Calculated properties

compound & space group & system & method & remark & result \\
\hline
Ti6CoSe2 & P-62m, hexagonal & - & vdW-DF3-opt2 & - & density of electronic states g(E) within roughly 0.2 eV on either side of the Fermi level 0.719 states/eV per atom \\
defect chalcopyrite manganese gallium selenide & - & substitutional Al on the Mn site, 1 in 5 & DFT (PBEsol) & - & ΔE_sub -0.67 eV \\
SrMgPd5P2 & P4/mmm, tetragonal & - & AM05 & - & density of electronic states g(E) within roughly 0.4 eV on either side of the Fermi level 0.335 states/eV per atom \\
Ba2ZnAl (11-20) surface & R3m, rhombohedral & 8.9 Å film & HSE06 hybrid DFT & doubtful: it includes the strain energy of another functional's geometry & specific surface energy 0.49 J/m² \\